At the HSE06 hybrid DFT level, Rb<sub>2</sub>ZnO<sub>2</sub> (rubidium zinc oxide) in I4/mmm shows an E<sub>form</sub> of -1.3 eV per atom.

At the DFT (PBEsol) level, Ge3PO4F3 in P1 shows an E<sub>form</sub> of -1.9 eV per atom.

According to r2SCAN+rVV10, Al<sub>7</sub>As<sub>4</sub>Sb<sub>3</sub> in R3m (remark: doubtful: it includes the strain energy of another functional's geometry) has an E<sub>form</sub> of -0.4 eV per atom.

According to DFT (PBEsol), Zn2SnO4 in I-42d has an E<sub>form</sub> of -1.5 eV per atom.